Simulation summary

Formula & Space group & System & Method & Remark & Result & expt. \\
\hline
CaCu2Zn3 & P6/mmm & - & r²SCAN+rVV10 & - & elastic shear modulus 42 GPa; E 108 GPa & - \\
orthorhombic HgLiAsO4 & Cmcm & neutral missing oxygen atom & DFT-r2SCAN & - & ΔM_tot per vacancy 0.00 Bohr magnetons & - \\
monoclinic TiN4O12 & P2_1/c & - & r²SCAN+rVV10 & - & compression modulus 13 GPa & - \\
La2Rh2Zn15 & C2/m & (001) surface & DFT-r2SCAN & - & r2SCAN energy change on adsorption of H2 without dissociation -0.16 eV & - \\
cubic Nb-Al-Sn compound Nb6AlSn(210) surface & Pm-3 & - & DFT-r2SCAN & - & electron work function 4.2 eV & - \\
monoclinic NiAsSe3 & C2/m & - & r²SCAN+rVV10 & - & magnetic moment 0.0 μB/atom & - \\
tetragonal Li2Tl2SnTe4 (lithium thallium tin telluride) & P4_2/mcm & - & r²SCAN+rVV10 & - & mean atomic volume 33 Å^3/atom & - \\
sudburyite (PdSb) & P63/mmc & face: (0 0 1), rich: Sb & r²SCAN+rVV10 & - & minimum surface energy among (001) terminations at the Sb-rich end of the chemical potential range 0.74 J m-2; work function of the most stable (001) termination in the Sb-rich limit 4.79 eV & - \\
orthorhombic Zr2TiN3 (zirconium titanium nitride) & Immm & (010) surface plane & DFT-PBEsol & - & surface formation energy 1.5 J m-2 & - \\
hexagonal LaNi4B (lanthanum nickel boride) & P6/mmm & - & r²SCAN+rVV10 & - & magnetic moment 0.0 μB/atom & - \\
orthorhombic Ga2O3 (gallium oxide) & Pbcn & - & DFT-HSE06 & - & magnetic moment 0.0 μB/atom & - \\
hexagonal La-Ni-Zn compound LaNiZn & P-62m & - & DFT-r2SCAN & - & magnetic moment 0.0 μB/atom & - \\
Mg2HgCdS4 & Pmn21 & - & r²SCAN+rVV10 & - & mean atomic volume 24 Å^3/atom & - \\
Cu3TiSe4 & P-43m & (111) surface & DFT-r2SCAN & - & surface formation energy 0.5 J m-2 & - \\
Er3Cu4Ge4 & Immm & (011) surface & DFT-r2SCAN & - & surface formation energy 1.4 J m-2 & - \\
HfZr3N4 & Cmmm & - & DFT-r2SCAN & - & magnetic moment 0.0 μB/atom & - \\
Bi2TeO6 & Cmce & Cd on Bi's site & the study of a defect (r²SCAN, against HSE06's band edges) & - & mid-gap defect formation energy in the most favourable chemical-potential limit 1.23 eV & - \\
cubic Sc-Os-Ir compound Sc2OsIr & Fm-3m & - & DFT-PBEsol & - & compression modulus 183 GPa & - \\
ferroelectric Ta2Bi2SrO9(311) surface & - & - & DFT-r2SCAN & - & surface formation energy 1.0 J m-2 & - \\
Cu2MnSnTe4 & I-42m & - & r²SCAN+rVV10 & - & elastic shear modulus 19 GPa; E 52 GPa & - \\
rocksalt NbC & Fm-3m & - & r²SCAN+rVV10 & - & mass per unit volume 7.78 g cm⁻³; formation energy with respect to competing phases -5 meV/atom; cohesion energy 7.91 eV atom⁻¹; DOS at the Fermi level 0.35 per eV per atom & density 7.78 g/cm³ (B1 (rock salt)), cohesive energy 8.16 eV per atom (NaCl type) \\
trigonal AgInS2 (silver indium sulfide) & P3m1 & - & DFT-r2SCAN & - & calculated band gap 1.2 eV & AgInS2 (chalcopyrite, I-42d): band gap 1.9 eV \\
monoclinic Tl4GeS4(010) surface & Cc & - & DFT-r2SCAN & on (010), next to S and Tl & energy barrier for dissociating gaseous H2 on the surface (r²SCAN) 1.262 eV; r2SCAN energy of H2 fragments coadsorbed on neighboring sites 1.23 eV; r2SCAN transition-state energy for H2 dissociation 1.26 eV & - \\
orthorhombic La-Cu-Zn compound LaCu3Zn2 & Cmcm & - & DFT-r2SCAN & - & formation energy per atom -0.2 eV atom⁻¹ & - \\
orthorhombic CaHfO3 & Pnma & - & r²SCAN+U ΔSCF, scaled to measurement & - & estimated lowest 4f→5d absorption energy of Ce³⁺ 3.83 eV & - \\
rhombohedral Ti15SbS32 & R-3m & - & DFT-r2SCAN & - & magnetic moment 0.0 μB/atom & - \\
trigonal Ga2BiTe (gallium bismuth telluride) & P-3m1 & - & RPBE & on (0001) & potential of zero charge (RPBE) -0.58 V; double-layer capacitance (RPBE) 9.4 μF/cm² & - \\
rhombohedral Ag3SbSe3(11-20) surface & R3c & - & DFT-r2SCAN & - & r2SCAN energy change on adsorption of H2 without dissociation -0.08 eV & - \\
ZnMn2S4 & Fd-3m & - & DFT-r2SCAN & - & compression modulus 83 GPa & - \\
orthorhombic HfSe5 (hafnium selenide) & Cmcm & - & r²SCAN+D4 & - & mean atomic volume 26 Å^3/atom & - \\
tetragonal Ca7Sb3O2(001) surface & I4/mmm & - & RPBE & - & E_ads(C) from RPBE 3.26 eV & - \\
HfTa2AlC2 & P63/mmc & - & DFT-r2SCAN & - & formation energy per atom -0.8 eV atom⁻¹ & - \\